Relaxed structures from a DFT study of interstitial Ag at the Zn core of the 30° Shockley partial in ZnS (F-43m)

They can include metastable forms and reference structures, such as a clean host or a free molecule. Learned potentials proposed many of the starting structures, and made any amorphous part.

The defect in the perfect supercell (AgS288Zn288, charge -1), relaxed in r2SCAN:
577
Lattice="19.8046 -18.672 0 19.8046 18.672 0 0 0 15.2456" pbc="T T T"
S 19.822 -16.332 0.003
Zn 22.02 -15.555 0.003
S 15.406 -13.213 0.002
S 22.011 -13.222 0.002
Zn 17.609 -12.44 0.002
Zn 24.21 -12.448 0.002
S 11.001 -10.106 0.001
S 17.604 -10.107 0.002
S 24.203 -10.115 0.002
Zn 13.202 -9.332 0.001
Zn 19.805 -9.334 0.001
Zn 26.403 -9.342 0.002
S 13.201 -6.999 0.001
S 19.801 -7.001 0.001
S 26.397 -7.008 0.002
Zn 8.801 -6.221 0
Zn 15.402 -6.225 0.001
Zn 22.002 -6.225 0.001
Zn 28.6 -6.242 0.003
S 8.803 -3.888 0
S 15.401 -3.892 0.001
S 21.997 -3.891 0.001
S 28.582 -3.902 0.005
S 35.229 -3.905 0.015
Zn 4.405 -3.109 0.001
Zn 11.003 -3.113 0
Zn 17.601 -3.115 0.001
Zn 24.196 -3.113 0.002
S 4.412 -0.776 0.002
S 11.004 -0.78 0.001
S 17.599 -0.783 0
S 24.189 -0.779 0.001
S 37.466 -0.778 0.028
Zn 0.049 0.006 0.016
Zn 6.61 0 0.001
Zn 13.204 -0.005 0
Zn 19.797 -0.002 -0.001
Zn 26.384 0.008 0.006
S 6.606 2.333 0.001
S 13.205 2.327 0.001
S 19.802 2.332 0
S 26.398 2.34 0.002
S 33.011 2.364 0.005
Zn 8.807 3.106 0.002
Zn 15.405 3.102 0
Zn 22 3.113 0
Zn 28.592 3.132 0.006
Zn 35.224 3.127 0.003
S 8.803 5.438 0.002
S 15.408 5.434 0.002
S 22.003 5.447 0
S 28.601 5.463 0.001
Zn 11.005 6.207 0.003
Zn 17.605 6.219 0.001
Zn 24.202 6.228 0
Zn 30.804 6.234 0.001
S 11.004 8.538 0.002
S 17.607 8.552 0.001
S 24.204 8.562 0
Zn 13.216 9.285 0.017
Zn 19.805 9.335 0
Zn 26.403 9.344 -0.001
S 13.224 11.614 0.028
S 19.808 11.668 0
S 26.405 11.677 0
Zn 15.413 12.428 0.004
Zn 22.007 12.45 0
S 22.011 14.783 0.001
Zn 17.626 15.558 0.005
Zn 30.774 -3.157 0.053
S 30.71 -0.707 0.147
Zn 33.039 0.048 0.052
Zn 18.713 -15.558 1.906
S 18.706 -13.224 1.907
S 25.311 -13.225 1.907
Zn 14.303 -12.441 1.908
Zn 20.907 -12.447 1.907
S 14.302 -10.108 1.907
S 20.903 -10.114 1.907
S 27.508 -10.117 1.907
Zn 9.9 -9.33 1.906
Zn 16.503 -9.334 1.908
Zn 23.103 -9.338 1.907
S 9.901 -6.997 1.906
S 16.501 -7.001 1.907
S 23.099 -7.004 1.907
S 29.708 -7.009 1.907
Zn 12.102 -6.223 1.906
Zn 18.702 -6.226 1.907
Zn 25.299 -6.227 1.908
Zn 31.912 -6.245 1.911
S 5.505 -3.886 1.906
S 12.102 -3.89 1.906
S 18.699 -3.893 1.906
S 25.291 -3.893 1.909
S 31.918 -3.905 1.923
Zn 7.704 -3.11 1.906
Zn 14.302 -3.115 1.906
Zn 20.898 -3.114 1.906
Zn 27.489 -3.113 1.918
Zn 34.115 -3.115 1.909
S 1.129 -0.779 1.921
S 7.708 -0.777 1.907
S 14.302 -0.782 1.906
S 20.893 -0.78 1.905
S 27.453 -0.776 1.929
S 34.125 -0.781 1.923
Zn 3.323 0.004 1.912
Zn 9.907 -0.002 1.907
Zn 16.5 -0.006 1.905
Zn 23.09 0.002 1.905
Zn 36.328 0.004 1.911
S 3.311 2.337 1.909
S 9.906 2.33 1.907
S 16.504 2.326 1.906
S 23.098 2.335 1.905
S 36.315 2.337 1.907
S 29.686 2.386 1.929
Zn 5.51 3.114 1.907
Zn 12.106 3.104 1.908
Zn 18.702 3.109 1.905
Zn 25.296 3.119 1.908
Zn 31.902 3.129 1.918
S 12.107 5.435 1.909
S 18.705 5.442 1.905
S 25.301 5.452 1.905
S 31.904 5.461 1.909
Zn 7.706 6.222 1.907
Zn 14.311 6.201 1.913
Zn 20.903 6.224 1.904
Zn 27.498 6.239 1.906
S 14.317 8.53 1.921
S 20.906 8.557 1.905
S 27.502 8.571 1.905
Zn 9.906 9.327 1.906
Zn 16.511 9.326 1.91
Zn 23.104 9.339 1.904
S 16.514 11.66 1.912
S 23.107 11.672 1.905
Zn 18.712 12.444 1.909
Zn 25.305 12.454 1.904
S 18.718 14.777 1.912
Zn 20.917 15.559 1.91
Zn 29.606 0.072 2.051
S 19.811 -16.337 3.813
Zn 22.011 -15.559 3.812
S 15.403 -13.225 3.812
S 22.008 -13.225 3.812
Zn 17.604 -12.449 3.812
Zn 24.208 -12.448 3.812
S 10.999 -10.103 3.813
S 17.602 -10.115 3.812
S 24.206 -10.114 3.812
Zn 13.201 -9.332 3.813
Zn 19.803 -9.338 3.813
Zn 26.407 -9.337 3.812
S 13.201 -6.999 3.812
S 19.8 -7.005 3.812
S 26.405 -7.003 3.812
Zn 8.802 -6.219 3.811
Zn 15.401 -6.225 3.812
Zn 22 -6.227 3.813
Zn 28.606 -6.227 3.812
S 8.804 -3.887 3.811
S 15.4 -3.893 3.812
S 21.994 -3.893 3.813
S 28.602 -3.89 3.814
S 35.216 -3.895 3.813
Zn 4.408 -3.109 3.813
Zn 11.004 -3.112 3.812
Zn 17.599 -3.117 3.811
Zn 24.192 -3.113 3.815
Zn 30.802 -3.115 3.822
S 4.416 -0.776 3.817
S 11.006 -0.779 3.812
S 17.596 -0.784 3.81
S 24.172 -0.779 3.818
S 30.807 -0.779 3.84
S 37.422 -0.78 3.816
Zn 0.012 0.001 3.815
Zn 6.613 0.003 3.814
Zn 13.205 -0.004 3.812
Zn 19.793 -0.002 3.809
Zn 26.36 0.01 3.831
Zn 33.008 0.005 3.821
S 6.609 2.336 3.813
S 13.207 2.328 3.813
S 19.8 2.331 3.81
S 26.39 2.344 3.817
S 33.006 2.338 3.814
Zn 8.808 3.112 3.812
Zn 15.408 3.1 3.814
Zn 21.997 3.114 3.809
Zn 35.21 3.114 3.813
Zn 28.581 3.152 3.831
S 8.806 5.445 3.812
S 15.412 5.431 3.817
S 22.002 5.447 3.81
S 28.595 5.478 3.819
Zn 11.008 6.22 3.813
Zn 17.608 6.218 3.813
Zn 24.2 6.231 3.809
Zn 30.802 6.236 3.815
S 11.007 8.553 3.813
S 17.612 8.55 3.814
S 24.204 8.563 3.81
Zn 13.209 9.325 3.815
Zn 19.81 9.333 3.813
Zn 26.401 9.348 3.809
S 13.211 11.659 3.816
S 19.813 11.666 3.813
S 26.405 11.68 3.81
Zn 15.41 12.442 3.813
Zn 22.011 12.448 3.813
S 22.015 14.78 3.814
Zn 17.612 15.558 3.814
Zn 18.708 -15.56 5.718
S 18.706 -13.226 5.718
S 25.31 -13.225 5.718
Zn 14.301 -12.447 5.718
Zn 20.906 -12.448 5.718
S 14.3 -10.113 5.718
S 20.905 -10.115 5.718
S 27.509 -10.115 5.718
Zn 9.899 -9.326 5.718
Zn 16.501 -9.338 5.718
Zn 23.105 -9.337 5.718
S 9.9 -6.994 5.718
S 16.5 -7.005 5.718
S 23.103 -7.003 5.718
S 29.709 -7.004 5.717
Zn 12.102 -6.222 5.718
Zn 18.7 -6.228 5.718
Zn 25.304 -6.224 5.718
Zn 31.912 -6.232 5.717
S 5.508 -3.887 5.718
S 12.102 -3.889 5.718
S 18.696 -3.895 5.718
S 25.299 -3.889 5.718
S 31.913 -3.897 5.718
Zn 7.707 -3.109 5.718
Zn 14.302 -3.115 5.718
Zn 20.894 -3.115 5.718
Zn 27.497 -3.107 5.718
Zn 34.114 -3.115 5.717
S 1.113 -0.779 5.718
S 7.712 -0.776 5.718
S 14.302 -0.783 5.718
S 20.881 -0.782 5.718
S 27.489 -0.771 5.718
S 34.116 -0.78 5.718
Zn 3.311 0.002 5.718
Zn 9.91 0.001 5.718
Zn 16.502 -0.008 5.718
Zn 23.072 0.004 5.717
Zn 29.689 0.012 5.718
Zn 36.317 -0.001 5.718
S 3.307 2.336 5.718
S 9.908 2.333 5.718
S 16.507 2.323 5.718
S 23.091 2.338 5.718
S 29.694 2.348 5.718
S 36.311 2.334 5.718
Zn 5.507 3.114 5.718
Zn 12.108 3.109 5.718
Zn 18.704 3.107 5.718
Zn 25.286 3.125 5.718
Zn 31.898 3.118 5.718
S 12.108 5.441 5.718
S 18.708 5.44 5.718
S 25.296 5.458 5.718
S 31.903 5.452 5.718
Zn 7.705 6.223 5.718
Zn 14.309 6.215 5.717
Zn 20.906 6.223 5.718
Zn 27.489 6.254 5.717
S 14.312 8.547 5.717
S 20.91 8.556 5.718
S 27.499 8.582 5.718
Zn 9.905 9.333 5.718
Zn 16.51 9.33 5.717
Zn 23.107 9.338 5.718
S 16.512 11.664 5.717
S 23.111 11.671 5.718
Zn 18.711 12.445 5.717
Zn 25.308 12.453 5.718
S 18.713 14.778 5.717
Zn 20.912 15.56 5.718
S 19.811 -16.337 7.622
Zn 22.011 -15.559 7.623
S 15.403 -13.225 7.623
S 22.008 -13.225 7.623
Zn 17.604 -12.449 7.623
Zn 24.209 -12.448 7.623
S 10.999 -10.104 7.622
S 17.602 -10.115 7.623
S 24.206 -10.114 7.623
Zn 13.201 -9.332 7.622
Zn 19.803 -9.338 7.623
Zn 26.407 -9.337 7.623
S 13.201 -6.999 7.623
S 19.8 -7.005 7.623
S 26.405 -7.003 7.623
Zn 8.802 -6.219 7.624
Zn 15.401 -6.225 7.623
Zn 22 -6.227 7.622
Zn 28.606 -6.227 7.622
S 8.804 -3.887 7.624
S 15.4 -3.893 7.623
S 21.994 -3.893 7.622
S 28.602 -3.89 7.621
S 35.216 -3.895 7.621
Zn 4.408 -3.109 7.622
Zn 11.004 -3.112 7.623
Zn 17.599 -3.117 7.624
Zn 24.192 -3.113 7.621
Zn 30.802 -3.116 7.615
S 4.416 -0.776 7.619
S 11.006 -0.779 7.623
S 17.596 -0.784 7.625
S 24.171 -0.779 7.616
S 30.807 -0.779 7.596
S 37.422 -0.78 7.619
Zn 0.012 0.001 7.62
Zn 6.613 0.002 7.621
Zn 13.205 -0.004 7.623
Zn 19.793 -0.002 7.626
Zn 26.36 0.009 7.604
Zn 33.009 0.005 7.615
S 6.609 2.336 7.622
S 13.206 2.328 7.622
S 19.8 2.331 7.625
S 26.39 2.344 7.618
S 33.006 2.338 7.621
Zn 8.808 3.112 7.622
Zn 15.408 3.1 7.621
Zn 21.997 3.114 7.626
Zn 35.21 3.114 7.622
Zn 28.581 3.153 7.604
S 8.806 5.445 7.623
S 15.411 5.431 7.619
S 22.002 5.447 7.625
S 28.594 5.478 7.616
Zn 11.008 6.219 7.622
Zn 17.608 6.218 7.622
Zn 24.2 6.231 7.626
Zn 30.802 6.236 7.621
S 11.007 8.553 7.622
S 17.612 8.55 7.62
S 24.204 8.563 7.625
Zn 13.21 9.325 7.62
Zn 19.809 9.333 7.622
Zn 26.401 9.348 7.627
S 13.211 11.658 7.618
S 19.812 11.666 7.621
S 26.405 11.68 7.625
Zn 15.41 12.442 7.621
Zn 22.011 12.448 7.622
S 22.015 14.78 7.62
Zn 17.613 15.557 7.621
Zn 29.607 0.072 9.387
Zn 18.713 -15.558 9.529
S 18.706 -13.224 9.529
S 25.31 -13.225 9.528
Zn 14.303 -12.441 9.527
Zn 20.907 -12.447 9.528
S 14.302 -10.108 9.528
S 20.903 -10.114 9.528
S 27.508 -10.117 9.529
Zn 9.9 -9.33 9.529
Zn 16.503 -9.334 9.528
Zn 23.103 -9.338 9.528
S 9.901 -6.997 9.529
S 16.501 -7.001 9.528
S 23.099 -7.004 9.528
S 29.708 -7.009 9.527
Zn 12.102 -6.223 9.529
Zn 18.702 -6.226 9.528
Zn 25.299 -6.227 9.527
Zn 31.912 -6.245 9.523
S 5.504 -3.886 9.529
S 12.102 -3.89 9.529
S 18.699 -3.893 9.529
S 25.292 -3.893 9.526
S 31.917 -3.905 9.512
Zn 7.704 -3.11 9.529
Zn 14.302 -3.115 9.529
Zn 20.898 -3.114 9.529
Zn 27.491 -3.113 9.518
Zn 34.115 -3.117 9.526
S 1.128 -0.779 9.515
S 7.708 -0.777 9.528
S 14.301 -0.782 9.529
S 20.893 -0.78 9.53
S 27.451 -0.777 9.506
S 34.125 -0.781 9.513
Zn 3.323 0.004 9.524
Zn 9.907 -0.002 9.529
Zn 16.5 -0.006 9.53
Zn 23.09 0.002 9.53
Zn 36.328 0.004 9.524
S 3.311 2.337 9.526
S 9.906 2.33 9.528
S 16.504 2.326 9.529
S 23.098 2.335 9.53
S 36.315 2.337 9.528
S 29.686 2.386 9.506
Zn 5.51 3.114 9.528
Zn 12.106 3.103 9.528
Zn 18.702 3.109 9.53
Zn 25.296 3.119 9.527
Zn 31.902 3.128 9.519
S 12.107 5.435 9.526
S 18.705 5.442 9.53
S 25.301 5.452 9.53
S 31.904 5.46 9.526
Zn 7.706 6.222 9.528
Zn 14.311 6.201 9.523
Zn 20.903 6.224 9.53
Zn 27.499 6.239 9.53
S 14.317 8.531 9.514
S 20.906 8.557 9.53
S 27.502 8.571 9.53
Zn 9.906 9.327 9.529
Zn 16.511 9.326 9.525
Zn 23.104 9.339 9.531
S 16.514 11.659 9.523
S 23.107 11.672 9.53
Zn 18.712 12.444 9.525
Zn 25.305 12.454 9.53
S 18.718 14.778 9.523
Zn 20.917 15.559 9.525
S 30.713 -0.712 11.286
S 19.822 -16.331 11.433
Zn 22.02 -15.555 11.432
S 15.407 -13.213 11.433
S 22.01 -13.222 11.433
Zn 17.609 -12.44 11.434
Zn 24.21 -12.448 11.433
S 11.001 -10.106 11.435
S 17.604 -10.107 11.434
S 24.203 -10.116 11.433
Zn 13.202 -9.332 11.434
Zn 19.805 -9.334 11.434
Zn 26.403 -9.343 11.433
S 13.201 -6.999 11.434
S 19.802 -7.001 11.434
S 26.396 -7.009 11.433
Zn 8.801 -6.22 11.435
Zn 15.402 -6.225 11.434
Zn 22.002 -6.225 11.434
Zn 28.599 -6.244 11.432
S 8.803 -3.888 11.435
S 15.401 -3.892 11.435
S 21.998 -3.891 11.435
S 28.583 -3.903 11.43
S 35.23 -3.905 11.418
Zn 30.779 -3.166 11.389
Zn 4.405 -3.109 11.434
Zn 11.003 -3.113 11.435
Zn 17.601 -3.115 11.435
Zn 24.196 -3.113 11.434
S 4.412 -0.776 11.433
S 11.004 -0.78 11.435
S 17.599 -0.783 11.435
S 24.189 -0.779 11.434
S 37.465 -0.777 11.409
Zn 0.048 0.006 11.419
Zn 6.61 0 11.434
Zn 13.203 -0.005 11.435
Zn 19.797 -0.002 11.436
Zn 26.384 0.007 11.428
Zn 33.04 0.046 11.386
S 6.606 2.333 11.434
S 13.205 2.327 11.434
S 19.802 2.332 11.435
S 26.398 2.34 11.433
S 33.012 2.363 11.431
Zn 8.807 3.106 11.434
Zn 15.405 3.102 11.435
Zn 22 3.113 11.435
Zn 28.593 3.131 11.428
Zn 35.223 3.127 11.432
S 8.803 5.437 11.434
S 15.407 5.434 11.433
S 22.003 5.447 11.435
S 28.601 5.463 11.434
Zn 11.005 6.207 11.432
Zn 17.605 6.219 11.434
Zn 24.202 6.228 11.436
Zn 30.804 6.233 11.434
S 11.004 8.538 11.433
S 17.607 8.552 11.434
S 24.204 8.562 11.436
Zn 13.216 9.286 11.418
Zn 19.805 9.335 11.435
Zn 26.403 9.344 11.436
S 13.223 11.614 11.407
S 19.808 11.668 11.434
S 26.405 11.677 11.435
Zn 15.413 12.428 11.43
Zn 22.007 12.45 11.435
S 22.011 14.783 11.434
Zn 17.626 15.559 11.43
Zn 18.743 -15.526 13.34
S 18.719 -13.201 13.341
S 25.303 -13.233 13.34
Zn 14.305 -12.44 13.34
Zn 20.92 -12.435 13.341
S 14.302 -10.107 13.341
S 20.908 -10.104 13.341
S 27.489 -10.137 13.34
Zn 9.9 -9.33 13.34
Zn 16.504 -9.334 13.341
Zn 23.109 -9.333 13.341
S 29.674 -7.056 13.34
S 9.901 -6.997 13.34
S 16.502 -7 13.34
S 23.102 -7 13.34
Zn 31.909 -6.433 13.341
Zn 12.102 -6.223 13.34
Zn 18.702 -6.225 13.34
Zn 25.302 -6.226 13.34
S 31.906 -4.103 13.342
S 5.504 -3.886 13.34
S 12.102 -3.89 13.34
S 18.7 -3.892 13.34
S 25.297 -3.891 13.341
Zn 34.17 -3.158 13.338
Zn 7.704 -3.111 13.34
Zn 14.302 -3.115 13.34
Zn 20.899 -3.113 13.34
Zn 27.496 -3.114 13.34
Ag 31.921 -1.571 13.345
S 1.12 -0.775 13.341
S 7.707 -0.778 13.341
S 14.302 -0.782 13.341
S 20.895 -0.78 13.34
S 27.476 -0.779 13.34
S 34.302 -0.705 13.341
Zn 3.317 0.002 13.341
Zn 9.906 -0.003 13.341
Zn 16.501 -0.006 13.341
Zn 23.093 0.001 13.34
Zn 29.639 0.05 13.333
Zn 36.5 0.068 13.342
S 3.308 2.335 13.341
S 9.905 2.329 13.34
S 16.505 2.327 13.34
S 23.1 2.335 13.34
S 29.698 2.366 13.341
S 36.346 2.383 13.341
Zn 5.507 3.108 13.34
Zn 12.106 3.103 13.34
Zn 18.703 3.109 13.34
Zn 25.298 3.117 13.34
Zn 31.906 3.125 13.339
S 12.105 5.434 13.341
S 18.704 5.442 13.34
S 25.303 5.451 13.34
S 31.906 5.457 13.341
Zn 7.699 6.205 13.34
Zn 14.308 6.205 13.34
Zn 20.903 6.224 13.34
Zn 27.501 6.236 13.34
S 14.309 8.536 13.34
S 20.905 8.557 13.34
S 27.503 8.569 13.34
Zn 9.885 9.287 13.34
Zn 16.505 9.325 13.34
Zn 23.104 9.339 13.34
S 16.509 11.661 13.34
S 23.107 11.672 13.34
Zn 18.709 12.445 13.34
Zn 25.305 12.453 13.34
S 18.714 14.78 13.34
Zn 20.915 15.563 13.34
